Task: estimate the DFT-PBEsol result for a neutral Mn vacancy in Mn2FeGa (#123) (pure-element reservoirs, 32-atom supercell).
Answer: defect formation energy 1.46 eV